Computed values

Within r²SCAN, a dilute Cu impurity in NiIr7 (space group Fm-3m, no. 225) is found to have a copper heat of solution of 0.32 eV, an E_sol(Cu) at the solubility limit of 0.32 eV, a ΔV_rel(Cu) of -2.0 Å^3 and an enthalpy of solution at saturation relative to that from the pure element of 0.00 eV.
Within r²SCAN, a dilute Cu impurity in Na14Li (space group I4/m, no. 87) is found to have a copper heat of solution of 1.12 eV, an E_sol(Cu) at the solubility limit of 1.19 eV, a ΔV_rel(Cu) of -30.4 Å^3 and an enthalpy of solution at saturation relative to that from the pure element of 0.07 eV.
Within r²SCAN, a dilute Cu impurity in Ti5N4 (space group I4/m, no. 87) is found to have a copper heat of solution of 2.77 eV, an E_sol(Cu) at the solubility limit of 2.79 eV, a ΔV_rel(Cu) of -0.4 Å^3 and an enthalpy of solution at saturation relative to that from the pure element of 0.02 eV.